Simulation summary

Crystal  Space group  Method  Remark  Result
La3Ni4Cu2 intermetallic  #12  r2SCAN  -  interband part of Im ε(ω) at a photon energy of 0.5 eV 70; interband part of Im ε(ω) at a photon energy of 0.75 eV 54; interband part of Im ε(ω) at a photon energy of 1 eV 35; interband part of Im ε(ω) at a photon energy of 1.25 eV 30; interband part of Im ε(ω) at a photon energy of 1.5 eV 26; interband part of Im ε(ω) at a photon energy of 2 eV 20
ordered SrGe1.5Si0.5  #69  r2SCAN  -  interband part of Im ε(ω) at a photon energy of 0.5 eV 58; interband part of Im ε(ω) at a photon energy of 0.75 eV 49; interband part of Im ε(ω) at a photon energy of 1 eV 29; interband part of Im ε(ω) at a photon energy of 1.25 eV 23; interband part of Im ε(ω) at a photon energy of 1.5 eV 17; interband part of Im ε(ω) at a photon energy of 2 eV 11
lead zinc chloride (Pb2ZnCl6)  #15  r²SCAN+rVV10  -  ΔE_hull 49 meV atom⁻¹; E_coh 3.15 eV/atom; crystal density 4.81 g cm⁻³; ΔHf (incl. SOC) -1.330 eV/atom
barium yttrium telluride (BaY2Te4)  #62  r²SCAN+rVV10  -  mean Ba Bader volume 28.6 Å^3; mean Y Bader volume 16.5 Å^3; mean Te Bader volume 46.4 Å^3
RhPd2In6 intermetallic  #164  r2SCAN  -  shortest Rh–In distance 2.71 Å; shortest Pd–In distance 2.76 Å
FeCrGeSe4  #91  r2SCAN  -  net spin moment 0.88 μ_B/atom
zirconium vanadium tin carbide (Zr2V4Sn3C3)  #15  r2SCAN  -  net spin moment 0.00 μ_B/atom
Ba2NiRh intermetallic  #160  r²SCAN+rVV10  -  mean Ba Bader volume 43.2 Å^3; mean Ni Bader volume 19.1 Å^3; mean Rh Bader volume 25.9 Å^3
barium manganese iron arsenide (BaMnFeAs2)  #119  r2SCAN  -  ⟨q_Bader⟩(Ba) 1.36 e; ⟨q_Bader⟩(Mn) 0.75 e; ⟨q_Bader⟩(Fe) 0.53 e; ⟨q_Bader⟩(As) -1.32 e
CrIrPd2  P4/mmm  r2SCAN  -  unscreened intraband plasma energy 5.58 eV; smallest principal value of unscreened ħω_p 5.44 eV; ħω of the lowest plasmon 21.77 eV; −Re(ε)/Im(ε) at a wavelength of 633 nm 0.84; αs (opaque sample) 26 %; light transmittance τv of a 10 nm layer 21 %
Fe3Cr2Si3O12  #9  r²SCAN+U  -  G-modulus 77.5 GPa; elastic modulus 202 GPa; Poisson's coefficient ν 0.30; crystal density 4.55 g cm⁻³; bulk modulus B 169 GPa; elastic anisotropy index Aᵁ 0.11
MnRh5 intermetallic  #38  r2SCAN  -  mean Mn Bader volume 10.2 Å^3; mean Rh Bader volume 14.4 Å^3
GdTmAg2O4  P-3m1  HSE06  4f levels left out  calculated energy gap 3.74 eV
CaPdAl intermetallic  #57  r2SCAN  -  3d-projected local density of states at the Fermi level per eV per calcium atom 0.33; 4d-projected local density of states at the Fermi level per eV per palladium atom 0.10; 3p-projected local density of states at the Fermi level per eV per aluminum atom 0.40
LaCoAl2  Cmcm  r2SCAN  -  ⟨q_Bader⟩(La) 1.16 e; ⟨q_Bader⟩(Co) -2.78 e; ⟨q_Bader⟩(Al) 0.81 e
GdOs2GeSi  I4mm  r2SCAN  -  interband part of Im ε(ω) at a photon energy of 3 eV 10; interband part of Im ε(ω) at a photon energy of 5 eV 9.7